DFT results

VAg in P4/nmm, at 16 gigapascals; HSE06 (remark: without LO-TO splitting); highest zone-center phonon frequency 332 cm-1
Ti5Ru in Cmmm; PBEsol (remark: without LO-TO splitting); highest zone-center phonon frequency 270 cm-1
TaPO5 in P4/nmm; PBEsol (remark: without LO-TO splitting); highest zone-center phonon frequency 1159 cm-1
Sr2SH2 in I4/mmm; PBEsol (remark: without LO-TO splitting); highest zone-center phonon frequency 961 cm-1